Computed values

We ran r2SCAN+rVV10 on the (103) face of InCdAgSe3 (I-42d) and found that its specific surface energy is 0.5 J/m^2.
When the (105) face of In7Ir2Y (I4/mmm) is calculated with r2SCAN+rVV10, the electron work function is 4.1 eV.
We ran r²SCAN on TiV2B6 (P6/mmm) and found that its D_calc is 4.95 g/cc, its E_coh per atom is 6.57 eV atom⁻¹ and its DOS(EF) is 0.317 per eV per atom.
We ran r²SCAN on NiLiSb (F-43m) and found that its net spin moment is 0.0 μB/atom.
We ran r²SCAN on Hf2ZrAl (P63/mmc) and found that its ΔHf is -0.1 eV atom⁻¹.
We ran r²SCAN on BaN6 (P21/m) and found that its D_calc is 3.23 g/cc, its ΔE vs. competing phases is 65 meV/atom and its E_coh per atom is 4.63 eV atom⁻¹. As measured, it has a density of 3.22 g/cm³.
When Ni8Co (P-3m1) is calculated with r²SCAN, the elastic shear modulus is 109 GPa and the Young's modulus E is 281 GPa.
When the (10-11) face of hexagonal NbB2 is calculated with the study of adsorption in BEEF-vdW (on RPBE's structures), the standard deviation σ_BEEF of the binding energy of adsorbed CO is 0.12 eV.
We ran r²SCAN on CuLaBaS3 (Pnma) and found that its V/N is 24 Å3/atom.
We ran r2SCAN0 on Ba3Mg8VP8O32 (P-3) and found that its calculated minimum direct energy gap is 4.70 eV, its D_calc is 3.29 g/cc and its ΔE vs. competing phases is 30 meV/atom.
We ran r2SCAN+rVV10 on Bi3Rh (Pnma) and found that its net spin moment is 0.0 μB/atom.
We ran r²SCAN on Tc2MoB (Cmcm) and found that its V/N is 12 Å3/atom.